{"formula": "monolayer MoS₂ capped with amorphous SiO₂", "case": "O atom (bonded to 1 H at 0.96 Å and 1 Si at 1.61 Å with an angle of 118°; 1.1 Å into the amorphous SiO2 from the interface) in a stack", "xc": "r²SCAN ΔSCF on HSE06+D3(BJ) geometries", "remark": "atoms' shifts narrowly missed their lab check; one small model of the interface", "O 1s core-level shift with respect to the mean binding energy in the a-SiO₂ interior [eV]": -0.61}
{"formula": "amorphous InGaZnO₄", "case": "Zn atom (bonded to 4 O; 3.84 Å from the defect) at an O vacancy (charge +2; the missing O was bonded to 2 Ga and 1 Zn; nearest metals Zn at 1.8 Å, Ga at 2.2 Å, Ga at 2.3 Å, Zn at 2.9 Å and Zn at 3.4 Å)", "xc": "HSE06 on r²SCAN geometries", "remark": "such values missed their lab check; a learned potential made the glass", "⁶⁷Zn NQCC (C_Q) [MHz]": 24.6}